* orthorhombic ordered Sc₀.₄Al₀.₆N (Imm2, no. 44): DFT (LDA) computed E_gap 2.6 eV